Q: What does DFT (PBEsol) give for the (100) surface plane of tetragonal CaCO [I4mm] (5.4 Å thick film)?
A: The surface energy is 0.56 J/m².

Q: What does r2SCAN meta-GGA give for the (010) surface plane of orthorhombic ditantalum pentoxide [Cmmm] (19.5 Å thick film) (remark: doubtful: it includes the strain energy of another functional's geometry)?
A: The surface energy is 0.79 J/m².

Q: What does MACE-MPA-0 (machine-learned potential) give for the (100) surface plane of tetragonal BaMgGe [P4/nmm] (4.6 Å thick film)?
A: The surface energy is 0.51 J/m².

Task: estimate the SevenNet-l3i5 (machine-learned potential) result for the (11-20) surface plane of rhombohedral PbSnSTe [R3m] (4.3 Å thick film).
Answer: surface energy 0.11 J/m²

Task: estimate the PET-MAD-S 1.6 (machine-learned potential) result for the (100) surface plane of ε-hafnium(II) hydride (3.5 Å thick film).
Answer: surface energy 1.60 J/m²

Q: What does PET-MAD-S 1.6 (machine-learned potential) give for the (100) surface of ε-Ti2N [P42/mnm] (5.0 Å film)?
A: The surface energy is 2.83 J/m².

Q: What does DFT (PBEsol) give for the (11-20) surface plane of hexagonal Ni3Ge2 [P-6m2] (7.7 Å thick film)?
A: The surface energy is 1.51 J/m².

Q: What does DFT-LDA give for the (100) surface plane of tetragonal Al5PAs4 [I-4m2] (8.0 Å thick film) (remark: doubtful: it includes the strain energy of another functional's geometry)?
A: The surface energy is 0.98 J/m².

Q: What does DFT-LDA give for the (100) surface plane of tetragonal In2AlAs3 [I-4m2] (8.4 Å thick film) (remark: doubtful: it includes the strain energy of another functional's geometry)?
A: The surface energy is 0.71 J/m².

Q: What does DFT (PBE) give for the (010) surface plane of monoclinic Au3In2Sb [C2/m] (7.9 Å thick film) (remark: doubtful: it includes the strain energy of another functional's geometry)?
A: The surface energy is 0.30 J/m².

Q: What does DFT (PBEsol) give for the (010) surface plane of orthorhombic HfVO4 [Cmmm] (13.2 Å thick film)?
A: The surface energy is 0.65 J/m².

Task: estimate the DFT (PBEsol) result for the (10-10) surface plane of trigonal Pb3STe2 [P-3m1] (3.9 Å thick film) (remark: doubtful: it includes the strain energy of another functional's geometry).
Answer: surface energy 0.52 J/m²